Calculated properties

crystal, theory, remark, D(0 K) [eV]
gas-phase bond cleavage in SnHBr2⁻ yielding SnBr2 + H⁻, ωB97M-V//ωB97X-D3(BJ), not checked against measurements, 3.65